Simulation summary

r²SCAN+rVV10//rev-vdW-DF2 predicts that the process that consumes Ir(CH<sub>2</sub>CHCH<sub>2</sub>)<sub>3</sub>(g) and 18 H<sub>2</sub>O(g) and evolves 9 CO<sub>2</sub>(g) and 51/2 H<sub>2</sub>(g) per atom of solid iridium deposited (remark: this method missed its lab check, putting depositions too far uphill) has a ΔE<sub>rxn</sub> (electronic) of 9.10 eV, a free energy of reaction, ΔG<sub>r</sub>, at 200 °C and a partial pressure of 1 bar for each gas of -3.27 eV, a free energy of reaction, ΔG<sub>r</sub>, at 300 °C and a partial pressure of 1 bar for each gas of -4.92 eV and a free energy of reaction, ΔG<sub>r</sub>, at 400 °C and a partial pressure of 1 bar for each gas of -6.63 eV. rev-vdW-DF2 predicts that the reaction Ru(cymene)(chd)(g) + 21 CH3OH(g) → Ru(s) + 21 HCHO(g) + 16 CH4(g) (chd: 1,3-cyclohexadiene, cymene: p-cymene) (remark: this method missed its lab check, putting depositions too far uphill) has a ΔE<sub>rxn</sub> (electronic) of 8.55 eV, a free energy of reaction, ΔG<sub>r</sub>, at 200 °C and a partial pressure of 1 bar for each gas of -4.17 eV, a free energy of reaction, ΔG<sub>r</sub>, at 300 °C and a partial pressure of 1 bar for each gas of -6.25 eV and a free energy of reaction, ΔG<sub>r</sub>, at 400 °C and a partial pressure of 1 bar for each gas of -8.32 eV. optB88-vdW//rev-vdW-DF2 predicts that the reaction 1/4 TiSi2(s) + SiH3Cl(g) → 3/2 Si(s) + 1/4 TiCl4(g) + 3/2 H2(g) (remark: this method missed its lab check, putting depositions too far uphill) has a ΔE<sub>rxn</sub> (electronic) of -0.35 eV, a free energy of reaction, ΔG<sub>r</sub>, at 200 °C and a partial pressure of 1 bar for each gas of -0.69 eV, a free energy of reaction, ΔG<sub>r</sub>, at 300 °C and a partial pressure of 1 bar for each gas of -0.76 eV and a free energy of reaction, ΔG<sub>r</sub>, at 400 °C and a partial pressure of 1 bar for each gas of -0.82 eV. RPBE//rev-vdW-DF2 gives deposition of solid Mo from gaseous Mo(PF<sub>3</sub>)<sub>6</sub> and CH<sub>3</sub>CH(CH<sub>3</sub>)OH by Mo(PF<sub>3</sub>)<sub>6</sub> + 18 CH<sub>3</sub>CH(CH<sub>3</sub>)OH → Mo + 18 CH<sub>3</sub>C(CH<sub>3</sub>)O + 6 PH<sub>3</sub> + 18 HF, with all other species gaseous (remark: this method missed its lab check, putting depositions too far uphill) a ΔE<sub>rxn</sub> (electronic) of 18.54 eV, a free energy of reaction, ΔG<sub>r</sub>, at 200 °C and a partial pressure of 1 bar for each gas of -2.80 eV, a free energy of reaction, ΔG<sub>r</sub>, at 300 °C and a partial pressure of 1 bar for each gas of -6.55 eV and a free energy of reaction, ΔG<sub>r</sub>, at 400 °C and a partial pressure of 1 bar for each gas of -10.32 eV.